Simulation summary

compound	symmetry	theory	remark	result
half-Heusler TiRhSb	F-43m	r2SCAN meta-GGA	-	magnetic moment 0.00 μB per atom
Dy5Si2BO13	Pm	r2SCAN meta-GGA	4f levels left out	theoretical band gap 5.21 eV